First-principles data

Calculations on La2Ir3CuIn4 in P-4m2 with DFT (r2SCAN) yield a density of states within about 0.2 eV of the Fermi energy of 0.650 states/eV per atom.

Calculations on cubic MgPd2Ag in Fm-3m with AM05 yield a density of states within about 0.2 eV of the Fermi energy of 0.196 states/eV per atom, a Hill shear modulus of 30.07 GPa, a Young's modulus E in the Hill approximation of 83.67 GPa, a ΔE (vs. P4/mmm phase) of 10.31 meV per atom and a VRH Poisson's ratio of 0.391.

With DFT (r2SCAN), we obtain for tetragonal HfRh in P4/mmm (at the lattice parameters of NbRh) a density of states within about 0.2 eV of the Fermi energy of 0.791 states/eV per atom and a mean carrier speed at the Fermi energy of 6.285 10⁵ m/s.

With DFT (r2SCAN), we obtain for orthorhombic Sc5In3 in Cmmm (remark: doubtful: it relaxed to a cell whose proportions differ from the given one's by over 8%) a density of states within about 0.2 eV of the Fermi energy of 1.212 states/eV per atom, a Hill shear modulus of 21.70 GPa, a Young's modulus E in the Hill approximation of 58.12 GPa, a VRH Poisson's ratio of 0.339, a v_L (polycrystal) of 4.176 km s⁻¹ and a polycrystalline transverse sound velocity of 2.060 km s⁻¹.

With DFT (r2SCAN), we obtain for tetragonal Hf2N in I41/amd a density of states within about 0.2 eV of the Fermi energy of 0.402 states/eV per atom.

Calculations on Hf2ZrTiN4 in C2/m (-1% uniaxial strain along [100]) with DFT (PBEsol) yield a density of states within about 0.2 eV of the Fermi energy of 0.358 states/eV per atom, an energy relative to the unstrained structure of 1.374 meV per atom and a stress along the uniaxial loading direction (positive for tension) of -3.575 GPa.

Calculations on Pd4Ag5 in C2/m with SCAN yield a density of states within about 0.2 eV of the Fermi energy of 0.314 states/eV per atom.

Calculations on tetragonal SrAu2Ga2 in P4/nmm (pressurized to 3 GPa) with DFT (r2SCAN) yield a density of states within about 0.2 eV of the Fermi energy of 0.410 states/eV per atom.

With DFT (r2SCAN), we obtain for rhombohedral Ti3NbC2N2 in R-3m a density of states within about 0.2 eV of the Fermi energy of 0.367 states/eV per atom.

Calculations on HfTiAs in P-62m (on the lattice of HfTiP) with TASK yield a density of states within about 0.2 eV of the Fermi energy of 0.778 states/eV per atom.

Calculations on Co3Si in P63/mmc with OFR2 yield a density of states within about 0.2 eV of the Fermi energy of 1.267 states/eV per atom, a spin polarization near E_F of -70.18 % and a largest local spin magnetic moment μ_spin of 1.123 μ_B.

With hybrid DFT (HSE06), we obtain for monoclinic Mo5Ir3Ni2 in Cm (pressurized to 10 GPa) a density of states within about 0.2 eV of the Fermi energy of 0.601 states/eV per atom.

Calculations on W2MoCo3 in Pmm2 (+2.4% biaxial strain in the (010) plane) with DFT (PBEsol) yield a density of states within about 0.2 eV of the Fermi energy of 1.188 states/eV per atom and a mean in-plane stress (negative in compression) of 5.330 GPa.

With OFR2, we obtain for tetragonal LaRhPdSbAs in P4/nmm (-4.5% (001) biaxial strain) (remark: doubtful) a density of states within about 0.2 eV of the Fermi energy of 0.439 states/eV per atom.

Calculations on hexagonal Y3CuAg2Ga3 in P-62m with DFT (r2SCAN) yield a density of states within about 0.2 eV of the Fermi energy of 0.458 states/eV per atom.

With hybrid DFT (HSE06), we obtain for tetragonal ScAuAg in P4/mmm a density of states within about 0.2 eV of the Fermi energy of 0.279 states/eV per atom.

With DFT (PBEsol), we obtain for L10 NbIr a density of states within about 0.2 eV of the Fermi energy of 0.805 states/eV per atom and a mean carrier speed at the Fermi energy of 6.273 10⁵ m/s.

With LDA+SOC, we obtain for rock-salt LuBi in Fm-3m (-1.5% uniaxial strain along [001]) a density of states within about 0.2 eV of the Fermi energy of 0.189 states/eV per atom and a mean carrier speed at the Fermi energy of 6.865 10⁵ m/s.

Calculations on cubic NbMnPtAl in F-43m with hybrid DFT (HSE06) yield a density of states within about 0.2 eV of the Fermi energy of 0.636 states/eV per atom, a spin polarization near E_F of -74.90 % and a largest local spin magnetic moment μ_spin of 3.990 μ_B.

Calculations on SrIr2B2 in Fddd (+4.5% biaxial strain in the (001) plane) with DFT (r2SCAN) yield a density of states within about 0.2 eV of the Fermi energy of 0.228 states/eV per atom, an energy relative to the unstrained structure of 46.04 meV per atom and a mean in-plane stress (negative in compression) of 10.13 GPa.

Calculations on cubic Au2CuSn in Fm-3m (pressurized to 4 GPa) with LAK yield a density of states within about 0.2 eV of the Fermi energy of 0.266 states/eV per atom and a mean carrier speed at the Fermi energy of 9.545 10⁵ m/s.

Calculations on monoclinic RuAgCu2 in P2/m (ε_biax = +3.6% in the (001) plane, all other strains zero) with DFT (r2SCAN) yield a density of states within about 0.2 eV of the Fermi energy of 0.480 states/eV per atom, a mean carrier speed at the Fermi energy of 4.747 10⁵ m/s, an energy relative to the unstrained structure of 42.59 meV per atom and a mean in-plane stress (negative in compression) of 12.72 GPa.

With WC, we obtain for Mg3NbAu4 in P4/mmm (+2% biaxial strain in the (001) plane, other dimensions held) a density of states within about 0.2 eV of the Fermi energy of 0.438 states/eV per atom.

With rev-vdW-DF2, we obtain for rhombohedral HfTaC2 in R-3m (-1% (10-10) biaxial strain) a density of states within about 0.2 eV of the Fermi energy of 0.268 states/eV per atom, a mean carrier speed at the Fermi energy of 7.595 10⁵ m/s, an energy relative to the unstrained structure of 4.640 meV per atom and a mean in-plane stress (negative in compression) of -6.629 GPa.

With DFT (r2SCAN), we obtain for tetragonal CoRuCuAl2 in P4mm ([001]–[100] shear strain: +1.8%) a density of states within about 0.2 eV of the Fermi energy of 0.661 states/eV per atom, an energy relative to the unstrained structure of 1.705 meV per atom and a tangential stress of 2.468 GPa.

With DFT (PBEsol), we obtain for rhombohedral CaPt4In2Sn in R-3m (at the lattice parameters of CaAu4In2Sn) (remark: doubtful) a density of states within about 0.2 eV of the Fermi energy of 0.398 states/eV per atom.

With DFT (PBEsol), we obtain for trigonal Al3PAs2 in P-3m1 a density of states within about 0.2 eV of the Fermi energy of 0.361 states/eV per atom, a Hill shear modulus of 39.12 GPa, a Young's modulus E in the Hill approximation of 103.2 GPa, an elastic constant C11 of 146.8 GPa, an elastic constant C12 of 61.47 GPa and an elastic constant C13 of 77.58 GPa.

Calculations on tetragonal TiNi4Al5 in P4/mmm (-2% (001) biaxial strain) with DFT (LDA) yield a density of states within about 0.2 eV of the Fermi energy of 0.507 states/eV per atom.

Calculations on rhombohedral CrMo2C2 in R-3m with HISS yield a density of states within about 0.2 eV of the Fermi energy of 0.317 states/eV per atom, a spin polarization near E_F of -35.74 % and a largest local spin magnetic moment μ_spin of 2.518 μ_B.

With hybrid DFT (HSE06), we obtain for tetragonal Co4ZnAl3 in P4/mmm a density of states within about 0.2 eV of the Fermi energy of 0.179 states/eV per atom, a Hill shear modulus of 138.4 GPa, a Young's modulus E in the Hill approximation of 335.4 GPa, an elastic constant C11 of 354.3 GPa, an elastic constant C12 of 115.6 GPa and an elastic constant C13 of 117.8 GPa.

With PBEsol+SOC, we obtain for tetragonal Fe6Co2PtNi in P4mm a density of states within about 0.2 eV of the Fermi energy of 0.838 states/eV per atom, a largest local spin magnetic moment μ_spin of 2.851 μ_B and a largest magnitude of the atomic orbital moment μ_L of 0.071 μ_B.

With mBEEF, we obtain for tetragonal Pd5Ag2Te in I4mm (-1.2% uniaxial deformation along [001]) a density of states within about 0.2 eV of the Fermi energy of 0.422 states/eV per atom.